DFT results

Within r²SCAN+rVV10, a C atom (in C4H11NSi; bonded to 3 H and C; one of 2 alike) of the adsorbed product of the step O-SiH2(NEt2)* + H → O-SiH(NEt2)* + H2 (earlier: SiH2(NEt2)2 binds at O-H and loses NEt2 as HNEt2) on (101) face of alpha-cristobalite SiO$_2$ carrying 4.9 hydroxyls per square nanometre as single silanols (coverage = 0.61/nm2) (remark: the product may have lower forms) is found to have a C-H bond distance of 1.09 Å, a length of the C–C bond of 1.52 Å and a height relative to the topmost heavy atom of the surface before adsorption of 1.7 Å.

A C atom (in C2H6Si; bonded to 3 H and Si) of the adsorbed product of the step SiMe3* → SiMe2* + Me* (earlier: SiMe3(NMe2) dissociates at its bond to NMe2) on bare Ru(0001) (coverage 0.99 per nm²) was studied in r²SCAN+rVV10 (remark: the product may have lower forms), where its C-H bond distance equals 1.09 Å, its C-Si bond distance equals 1.89 Å and its height relative to the topmost heavy atom of the surface before adsorption equals 3.6 Å.